{"formula": "zinc-blende GaAs", "sg": "F-43m", "case": "Si on Ga's site next to a vacancy of Ga, charge 0, spin 1, about C1 symmetry, nucleus: Si with 4 As at 2.36 to 2.40 Å, part of the defect, 6.11 Å from the atom with the most spin", "xc": "r²SCAN on HSE06 geometries", "remark": "the ground state is unsure; the isotropic part lacks core polarization", "isotropic hyperfine constant a(²⁹Si) [MHz]": -1.66, "anisotropic ²⁹Si hyperfine constant b (A∥ = a + 2b) [MHz]": -0.57}
{"formula": "HfZrO4", "sg": "Pc", "case": "La on Hf's site next to Y on Zr's site, polar orthorhombic phase, Hf and Zr in alternate (001) planes, charge -1, spin 1/2, about C1 symmetry, nucleus: O with 1 Hf at 2.02 Å, 1 Zr at 2.15 Å, 1 O at 2.28 Å and 1 La at 2.53 Å, 2.28 Å from the atom with the most spin", "xc": "r²SCAN on HSE06 geometries", "remark": "this charge is never the stable one; the defect's images may have set the spin's place", "quadrupolar coupling constant χ of oxygen-17 [MHz]": -6.11, "atomic spin population (Voronoi partitioning) [electrons]": 0.390}
{"formula": "gas-phase ligand-exchange reaction SiHCl₂CH₂CH₃ + Zn(C₂H₅)₂ → SiHCl(CH₂CH₃)₂ + Zn(C₂H₅)Cl", "xc": "transition-state theory with Eckart tunneling on r²SCAN-D4//ωB97X-D3(BJ)", "remark": "not checked against measurements", "base-10 logarithm of the limiting high-pressure rate constant k_∞ in cm³ molecule⁻¹ s⁻¹ at 100 °C": -27.6, "base-10 logarithm of the limiting high-pressure rate constant k_∞ in cm³ molecule⁻¹ s⁻¹ at 200 °C": -25.2, "base-10 logarithm of the limiting high-pressure rate constant k_∞ in cm³ molecule⁻¹ s⁻¹ at 300 °C": -23.5, "base-10 logarithm of the limiting high-pressure rate constant k_∞ in cm³ molecule⁻¹ s⁻¹ at 400 °C": -22.4}
{"formula": "Sb diffusion in bulk Rh", "xc": "PBEsol", "remark": "the same calculation in r2SCAN missed its lab check", "energy difference between substitutional Sb and the most stable state of Sb there [eV]": 0.00, "ΔE(Sb_Rh–V_Rh) vs. the lowest-energy Sb configuration there [eV]": 1.60}
{"formula": "reaction Cu(acac)2* → Cu(CH3C(O)CHC(CH2)O)(acac)* + H* on Al/Cu-terminated θ-CuAl2(101)", "case": "acac: acetylacetonate", "xc": "harmonic transition-state theory on rev-vdW-DF2", "remark": "this method missed its lab check on barriers; it probably has a faster way to split", "log₁₀ of the forward rate constant k_f (s⁻¹) at 200 °C": 5.1, "log₁₀ of the forward rate constant k_f (s⁻¹) at 300 °C": 6.2, "log₁₀ of the forward rate constant k_f (s⁻¹) at 400 °C": 7.0, "common logarithm of the rate constant of the back reaction in s⁻¹ per site, at 300 °C and unit coverages": 8.6, "log10 of the fraction of gas-phase collisions with the surface that lead to reaction at 300 °C": 0.0}
{"formula": "InAl3P4", "sg": "P-43m", "case": "Ir on Al's site, an ordered alloy", "xc": "DD-RSH-CAM", "remark": "spin-orbit coupling matters here, and is left out; less sure for a partly filled d or f shell; a charge may not be stable", "ε(-2/-1) − E_v [eV]": 2.27, "E_c − ε(-2/-1) [eV]": 0.28}
{"formula": "S diffusion toward the bulk at the Si-terminated CoSi₂(111) surface", "case": "2.0 S/nm², most stable surface site → most stable subsurface site within the top 2.58 Å", "xc": "RPBE + harmonic transition-state theory on rescaled rev-vdW-DF2 geometries and vibrations", "remark": "not checked against measurements; the thin clean slab is slightly more stable with its upper planes slid; a lower route may have been missed; the saddle leads to a state with a displaced host atom", "lg(k/s⁻¹) at 200 °C": -35.7, "lg(k/s⁻¹) at 300 °C": -27.3, "lg(k/s⁻¹) at 400 °C": -21.5}
{"formula": "AlP (F-43m) with Ge on 1.56% of the P sites (3.8×10²⁰ cm⁻³)", "case": "periodic array of neutral dopants, at the undoped r2SCAN lattice, site symmetry 3m", "xc": "r2SCAN", "remark": "not checked against measurements; another form is close in energy, and other methods may prefer it", "average linear lattice strain if the cell were allowed to relax [%]": 0.095, "fractional lattice constant change divided by dopant number density [Å^3]": 2.49, "calculated ΔE_g from dopant-induced strain only [eV]": 0.005}
{"formula": "cubic rocksalt (B1) GaN with magnesium and tungsten substituting 12.5% and 4.17% of the cations, respectively", "case": "fully relaxed Ga₄₀Mg₆W₂N₄₈ supercell, one special quasi-random structure", "xc": "r2SCAN", "remark": "not checked against measurements", "a-axis lattice constant [Å]": 4.249}
{"formula": "single N adatom on the Al(110) surface", "xc": "transition-state theory on r²SCAN+rVV10", "remark": "this method missed its lab check on barriers", "adatom hop rate per path along the easy diffusion direction at 25 °C [s⁻¹]": 0.56, "adatom hop rate per path along the easy diffusion direction at 100 °C [s⁻¹]": 270, "adatom hop rate per path along the easy diffusion direction at 250 °C [s⁻¹]": 300000, "adatom hop rate per path along the easy diffusion direction at 400 °C [s⁻¹]": 1.5e+07}
{"formula": "crystalline InGaZnO₄ (R3m) at a substitutional P doping level of 1.4×10²¹/cm³ (Zn-site fraction 11.1%)", "case": "Ga and Zn on separate crystal planes, periodically arranged neutral dopants, cell fixed to the undoped r2SCAN one, site point group m, spin-orbit interaction omitted", "xc": "HSE06 on r²SCAN geometries", "remark": "not checked against measurements; the host is distorted throughout the cell; another form is close in energy, and other methods may prefer it", "energy of the lowest split conduction-band-edge level in the doped crystal relative to the undoped edge [eV]": -1.585, "unfolded spectral weight of the lowest component of the split conduction band minimum [%]": 21, "energy of the second-lowest split conduction-band-edge level in the doped crystal relative to the undoped edge [eV]": 0.107, "spectral weight of the second-lowest CBM-derived level [%]": 74}
{"formula": "WO₃ in non-crystalline form", "case": "reaction W-O + H2 → W-H + H-O of one molecule with one W-O bond, for one representative 1.83 Å W–O bond, attacked W coordinated by 6 O, leaving O by 2 W, W–O–W angle 112°", "xc": "r²SCAN+rVV10", "remark": "a learned potential made the glass; its cells are open ones, with large voids", "ZPE correction to the energy of the unreacted molecule next to the bond (relative to the free gas and bare glass) [eV]": 0.03}
{"formula": "GeO₂/Ge(001)", "case": "Ge atom (bonded to 4 O at 1.65 to 1.81 Å; 1.7 Å from the defect's centre; 4.2 Å into the amorphous GeO2 from the interface) at an O dangling bond (backed by one Ge) (charge -1; 5.1 Å into the amorphous GeO2 from the interface) in a stack", "xc": "r²SCAN ΔSCF on HSE06 geometries", "remark": "atoms' shifts narrowly missed their lab check; one small model of the interface; includes this model's interface dipole", "Ge 2p core-level binding-energy shift ΔE_B from the average peak position inside the pristine germanium [eV]": 0.26}
{"formula": "MoP", "sg": "P6̄m2, No. 187", "case": "Pd_Mo, chemical potentials bounded by the elemental phases or spontaneous vacancy formation, competing compounds not considered", "xc": "optB86b-vdW on r²SCAN geometries", "remark": "not checked against measurements", "dissolution energy of Pd from bulk Pd (Mo-rich) [eV]": 1.69, "dissolution energy of Pd from bulk Pd (P-rich) [eV]": 0.32}
{"formula": "aqueous conversion of [Pb(SO4)(OH)(H2O)]⁻ (distorted trigonal pyramidal, singlet, ligand bound by 1 sulfuryl O) to [Pb(SO4)(OH)(H2O)2]⁻ (seesaw, singlet, ligand bound by 1 sulfuryl O)", "case": "balanced by liquid water; ligand, in any protonation state: sulfate", "xc": "r²SCAN-D4/SMD//B3LYP-D4 with no outer waters", "remark": "not checked against measurements", "standard Gibbs energy difference (products − reactants) at 25 °C [kJ/mol]": 10.9}
{"formula": "diamond(100)-(2×1), with one H on each dimer atom", "case": "band of the C-H stretch of CH bonded to three C (16 modes per cell), computational cell 1.0 nm² in area", "xc": "r²SCAN+rVV10", "intensity-weighted ⟨ν̃_harm⟩ [cm⁻¹]": 3021, "anharmonic wavenumber ν̃_anh (Morse approximation) [cm⁻¹]": 2887, "ω_harm (D in place of H) [cm⁻¹]": 2225}